First-principles data

Within r²SCAN+rVV10, an inhibitor layer of methanethiol (bound by MeSH → CH3S* + ½ H2) on Cu(111) (clean surface) (surface cell area 1.48 nm², 0.7 molecules nm⁻²) is found to have a mean S–Cu bond distance between adsorbate and surface of 2.40 Å, a mean Bader charge of the largest adsorbed fragment of a molecule of -0.35 e and a dipole moment change per cell with respect to the uninhibited surface (positive end outward = positive) of 0.26 e Å.